DFT results

formula; space group; system; theory; remark; result
BiCl₃; Pm-3m; -1% isotropic strain within the (001) plane; PBEsol; "doubtful; without LO-TO splitting"; ω_max(Γ) 118 cm-1
Au2In; P63/mmc; -; PBE; -; V/N 20 A^3/atom
K₂SeBr₆; Fm-3m; -; GLLB-SC; -; calculated E_gap 3.0 eV
Al4N3Sb; P3m1; -; PBE+D3(BJ); doubtful: the cell may not be fully relaxed; V/N 20 A^3/atom
SiSn; I-4m2; -; SCAN; -; "average DOS within approximately ±0.2 eV of the Fermi level 0.380 states/eV per atom; average v_F 13.00 10⁵ m/s"
HfNbO₄; P-4m2; [100] axis strained by -4.5%, remaining dimensions unchanged; PBEsol; doubtful; elastic strain energy 30.47 meV atom⁻¹
WSSe; -; sheet, -1.6% biaxial strain in its plane; GFN1-xTB (tight binding); -; calculated smallest valence-to-conduction band gap at the same k-point 2.386 eV
In3Bi; Fm-3m; -; PBE+D3(BJ); -; V/N 28 A^3/atom
Heusler TiNi₂Al; -; -; r2SCAN; -; V/N 12 A^3/atom
Mg₃ZnO₄; Cmmm; ε_[010] = -0.8%, uniaxial; PBE; -; "lattice parameter along the a axis 6.051 Å; cell length b 8.470 Å; lattice parameter c 3.030 Å; mass density 4.326 g/cm^3; average nearest-neighbor distance 2.111 Å; shortest center-to-vertex distance in the Zn coordination polyhedron 2.140 Å"
HfCoNiSi₂; I-4m2; [110] axis strained by +1%, remaining dimensions unchanged; PBEsol; -; "average nearest-neighbor distance 2.361 Å; shortest center-to-vertex distance in the Hf coordination polyhedron 2.851 Å; largest Hf–ligand distance in the first coordination shell 3.038 Å"
hcp Ru; -; under biaxial strain of +2.25% in the (0001) plane, other dimensions fixed; GFN1-xTB (tight binding); -; "elastic strain energy 22.00 meV atom⁻¹; half-trace of the in-plane stress tensor (compression negative) 9.756 GPa"